Computed values

compound  symmetry  case  theory  remark  result
Si(001) with an overlayer of Si4O5N2  -  Si atom (bonded to 2 N at 1.80 to 1.88 Å and 2 Si at 2.40 to 2.51 Å; 1.6 Å from the defect's centre; 1.5 Å into the amorphous Si4O5N2 from the interface) at an N vacancy (charge 0; spin moment 1 μB; 1.6 Å into the amorphous Si4O5N2 from the interface) in a stack  HSE06 ΔSCF  atoms' shifts narrowly missed their lab check; one small model of the interface; the mean of any spin-split line; the carrier is trapped on other atoms nearby; the frozen core made Si's shifts 12% too large in test molecules  Si 2p binding energy shift with respect to the same atom without the defect -0.24 eV
beta-Si3N4  P63/m  vacancy of Si next to interstitial H, net spin 1 μB at charge -2 and 0 μB at charge -3  HSE06  one charge is never the lowest (negative U); such barriers missed their lab check, and real ones can be far lower  classical activation energy for electron capture at charge -2, from the CC diagram 1.77 eV; Marcus activation energy for electron capture by the defect in charge state -2 2.34 eV; non-radiative hole-capture barrier by Marcus theory, starting from charge state -3 0.76 eV
a free-standing (101) film of 6 cation layers cut from rutile (P42/mnm) GeO2  -  2×1 cell, with 6 H2O taken up on each face per 46 Å² cell  r2SCAN+rVV10  not checked against measurements  separation of cation layers 1 and 2 (layer 1 outermost, mean of the two faces) 2.421 Å; separation of cation layers 2 and 3 (layer 1 outermost, mean of the two faces) 2.406 Å; separation of cation layers 3 and 4 (layer 1 outermost, mean of the two faces) 2.408 Å
Cl interstitial in amorphous In-Ga-O (In:Ga = 2:1)  -  -  HSE06  a learned potential made the glass; not checked against measurements; a lower hop is often missed; one hop doesn't show how mobile it is; the sites that gave a value needn't be typical  standard deviation over sites of the lowest single-hop barrier for Cl migration, charge -1 0.35 eV